Simulation summary

amorphous InGaZnO4, Ga atom (neighbours O at 1.83, 1.83 and 1.85 Å; nearest metal Zn at 3.03 Å; 1.85 Å from the defect) with the most spin in its sphere at an O vacancy (charge +1; the missing O was bonded to 1 In, 1 Ga and 1 Zn; nearest metals Ga at 1.9 Å, Zn at 2.3 Å, In at 2.5 Å, Zn at 3.2 Å and In at 3.4 Å) by LAK on r2SCAN geometries (remark: a learned potential made the glass; it may ionize in a larger cell; this form is never the stable one in HSE06) => s-orbital spin population in the atom's PAW sphere 0.099 electrons, p component of the local spin magnetization in the PAW sphere 0.095 electrons, d spin density integrated over the atom's PAW sphere 0.005 electrons